Calculated properties

- GeSe (space group Cmcm, No. 63): rVV10 lowest zone-center optical phonon frequency (negative if imaginary) 31.94 1/cm
- MgTiCu4 (space group Cmmm): PET-OMAD-S (machine-learned potential) lowest zone-center optical phonon frequency (negative if imaginary) -38.94 1/cm